r2SCAN+rVV10 run on Ta₄CTe₈ (space group Pbam, #55) finished: atomic volume = 26 Å³/atom
r2SCAN meta-GGA run on Fe₂Co₃ (space group C2/m, #12) finished: atomic volume = 11 Å³/atom
r2SCAN meta-GGA run on ScZrSnC (space group P6₃mc, #186) finished: atomic volume = 18 Å³/atom
r2SCAN+rVV10 run on K₃Ce₂PaTe₆ (space group C2/m, #12) finished: atomic volume = 37 Å³/atom
r2SCAN meta-GGA run on V₄Ru₃Rh (space group P4/mmm, #123) finished: atomic volume = 14 Å³/atom
r2SCAN meta-GGA run on GaVO₄ (space group Pnc2, #30) finished: atomic volume = 10 Å³/atom
r2SCAN+rVV10 run on Y2AcIn3Te6 (space group C2/m) finished: atomic volume = 35 Å³/atom
r2SCAN+rVV10 run on NaTlTcBr₆ (space group P-31c, #163) finished: atomic volume = 32 Å³/atom
r2SCAN meta-GGA run on Cu₂GaTeSe₂ (space group Cc, #9) finished: atomic volume = 23 Å³/atom
r2SCAN meta-GGA run on Ni6Pt2Ge (space group C2/m) finished: atomic volume = 12 Å³/atom
r2SCAN meta-GGA run on GdCoSi₃ (space group I4mm, #107) finished: atomic volume = 16 Å³/atom
r2SCAN+U+rVV10 run on Tl₃VCl₇ (space group Cm, #8) finished: atomic volume = 28 Å³/atom
r2SCAN meta-GGA run on PdPt₁₄Sn (space group Amm2, #38) finished: atomic volume = 16 Å³/atom
r2SCAN meta-GGA run on Y2MgPt3Ge4 (space group P-4m2) finished: atomic volume = 19 Å³/atom
r2SCAN+rVV10 run on Ca3EuBr8 (space group R-3m) finished: atomic volume = 33 Å³/atom
r2SCAN meta-GGA run on BaPdAu (space group P-6m2) finished: atomic volume = 27 Å³/atom
r2SCAN meta-GGA run on RbVWO₆ (space group P312, #149) finished: atomic volume = 16 Å³/atom
r2SCAN meta-GGA run on Eu₂Pd₃Si (space group R-3m, #166) finished: atomic volume = 19 Å³/atom
r2SCAN meta-GGA run on Na₄WO₂N₂ (space group P-1, #2) finished: atomic volume = 15 Å³/atom
r2SCAN meta-GGA run on CaNi₂Zn₂ (space group I4/mmm, #139) finished: atomic volume = 16 Å³/atom
r2SCAN meta-GGA run on Zn₅GaAl₆ (space group C2/m, #12) finished: atomic volume = 15 Å³/atom
r2SCAN+rVV10 run on Ca4Au2Bi5 (space group P2/m) finished: atomic volume = 28 Å³/atom
r2SCAN meta-GGA run on V₃MnGa₂C₂ (space group P3m1, #156) finished: atomic volume = 12 Å³/atom
r2SCAN+rVV10 run on CsRb₃Au₆S₅ (space group P31m, #157) finished: atomic volume = 29 Å³/atom
r2SCAN meta-GGA run on WFeRh₂ (space group I4/mmm, #139) finished: atomic volume = 14 Å³/atom
r2SCAN+rVV10 run on Rb₅As₂I₂ (space group Cmce, #64) finished: atomic volume = 41 Å³/atom
r2SCAN+rVV10 run on Ni₂GeSe₃ (space group P-3m1, #164) finished: atomic volume = 17 Å³/atom
r2SCAN+rVV10 run on CsAsS2 (space group C2/c) finished: atomic volume = 34 Å³/atom
r2SCAN meta-GGA run on YBiMoO₆ (space group P-31c, #163) finished: atomic volume = 14 Å³/atom
r2SCAN+rVV10 run on RbOsH₂Cl₈ (space group P-1, #2) finished: atomic volume = 23 Å³/atom
r2SCAN meta-GGA run on Sr₂Ag₃Zn₂ (space group C2/m, #12) finished: atomic volume = 24 Å³/atom
r2SCAN meta-GGA run on Sc6In2BO (space group Fm-3m) finished: atomic volume = 19 Å³/atom